Calculated properties

amorphous In-Ga-Zn oxide (In:Ga:Zn = 2:1:3), H on metal at an O vacancy holding one H (charge +1) | LAK on r2SCAN geometries (remark: such values missed their lab check, which had only other elements; a learned potential made the glass; some sites include a lasting rearrangement of the glass) | ²H nuclear quadrupole coupling constant C_Q (mean absolute value, 21 sites): 0.052 MHz | ²H nuclear quadrupole coupling constant C_Q (absolute value, minimum over 21 sites): 0.034 MHz | upper end of the range of ²H C_Q magnitudes at 21 sites: 0.090 MHz | SD (1σ) of abs(C_Q) for ²H over 21 sites: 0.014 MHz | size of the quadrupole coupling C_Q of ²H, mean over the 3 sites where it's bonded to 1 Ga and 1 Zn: 0.070 MHz | ²H NQCC magnitude abs(C_Q), averaged over the 6 sites where it is bonded to 2 In: 0.046 MHz
aqueous cleavage of the Hf-O bond in Hf(OH)$_3$-OTi(OH)$_3$ (cluster model of doped or mixed HfO$_2$) by HF$_2$⁻, 3 further explicit waters, etchant at 1 mol/L, an alternative to the lowest path found, a path on which the metal first binds the new group | PBE0-D3(BJ)/SMD//B3LYP-D4 (remark: this method missed its lab check; the metal has fewer neighbors than in many solids, so may react far more easily than its film; the metal may hold too few waters; ωB97M-V's barriers on metals are below measured ones; forms with a further bridge, which can be much lower, were left out) | free energy of activation ΔG$_{act}$ (25 °C, max. rise from reactants or any prior minimum): 81.4 kJ/mol
surface step TiF$_2$* + H* → TiF* + HF* on the Si/Ti-terminated (131) surface of C54 TiSi$_2$, indexed with a < b < c | optB88-vdW//rev-vdW-DF2 (remark: the same calculation in rev-vdW-DF2 missed its lab check) | activation energy E$_a$ (reference: reactants adsorbed separately): 2.75 eV
an O vacancy in amorphous In-Zn oxide (In:Zn = 1:3), 153-atom sample no. 1 | r2SCAN + transition-state theory (remark: a learned potential made the glass; not checked against measurements; corrected for the glass's own relaxation) | effective activation energy of defect diffusion, charge state +2, 100 to 400 °C: 1.37 eV | lg(D$_0$ / cm² s⁻¹), charge state +2, Arrhenius fit over 100–400 °C: -1.7
RhAl in Pm-3m, Sc on Al's site, rich limits set by the pure elements or spontaneous vacancies, ignoring other compounds | optB86b-vdW on r2SCAN geometries (remark: not checked against measurements) | heat of solution of bulk scandium at the Rh-rich limit: -2.05 eV | heat of solution of bulk scandium at the Al-rich limit: -0.32 eV
zinc-blende gallium(III) arsenide in #216, zirconium substituting for gallium (ZrGa), charge 0, spin 1/2, about D2 symmetry, nucleus: Zr with 4 As at 2.61 Å, part of the defect and with the most spin | PBEsol on HSE06 geometries (remark: not checked against measurements) | e²qQ/h (⁹¹Zr): -24.5 MHz
(Al, P) co-doped monoclinic Hf$_{0.5}$Zr$_{0.5}$O$_2$ (P21/c) with 3.12% Al and 3.12% P on the cation sites, stress-free, one quasi-random Hf15Zr15AlPO64 cell | r2SCAN+rVV10 | ε$_r$^S (static, mean): 18.5 | minimum principal static dielectric constant (clamped, constant strain): 15.4 | intermediate principal component of the static permittivity tensor (clamped): 19.0 | highest principal static k value at fixed strain: 21.0
hafnium dioxide (HfO$_2$) in #29, aluminum–silicon complex (AlHf–SiHf), charge 0, spin 1/2, about C1 symmetry, nucleus: O with 1 Si at 1.67 Å and 2 Hf at 2.22 to 2.33 Å, 2.67 Å from the atom with the most spin | PBEsol on HSE06 geometries (remark: a lower, rearranged state exists; the electron may be partly the host's own; the sign means little, as η is near 1) | C$_Q$(¹⁷O): 4.12 MHz